First-principles data

## niobium tungsten molybdenum sulfide (NbW$_2$MoS$_8$) (P3m1, no. 156), -1.5% biaxial strain in the (0001) plane
r2SCAN+D3(BJ) results
strain perpendicular to the (0001) plane: 0.493 %

## Co2Cu3Al2 (R3m), +1% biaxial strain in the (0001) plane
GGA-PBEsol results
strain perpendicular to the (0001) plane: -0.581 %

## ordered Mg$_{0.5}$Zn$_{0.5}$O (P3m1, no. 156), +3% biaxial strain in the (0001) plane
GGA-PBEsol results
strain perpendicular to the (0001) plane: -2.171 %

## Ta4Nb3C7 (R-3m), -1% biaxial strain in the (0001) plane
GGA-PBE results
strain perpendicular to the (0001) plane: 0.707 %

## zinc silicon nitride (R3m, no. 160), -1.2% biaxial strain in the (0001) plane
GGA-PBEsol results
strain perpendicular to the (0001) plane: 0.627 %

## γ-InSe (R3m), -0.5% biaxial strain in the (0001) plane
PBE+D3(BJ) results
strain perpendicular to the (0001) plane: 0.342 %

## ordered In$_{0.75}$Al$_{0.25}$As (R3m, no. 160), -2.4% biaxial strain in the (0001) plane
GGA-PBEsol results
strain perpendicular to the (0001) plane: 1.473 %

## MgMn4S6 (R-3), -3.6% biaxial strain in the (0001) plane
GGA-PBEsol results
strain perpendicular to the (0001) plane: 0.741 %